Computed values

Within DFT-r2SCAN, a Zn atom (with a share of the trapped electrons; neighbours O at 2.05, 2.16, 2.17 and 2.24 Å; nearest metal Ga at 2.58 Å; 1.93 Å from the defect) at an O vacancy (charge 0; the missing O was bonded to 2 Ga and 1 Zn; nearest metals Ga at 1.3 Å, Zn at 1.9 Å, Ga at 2.5 Å, Ga at 3.1 Å and Zn at 3.4 Å) in amorphous InGaZnO₄ (remark: a learned potential made the glass) is found to have a gain of s electrons in the atom's sphere (relative to the same atom without the defect) of 0.08.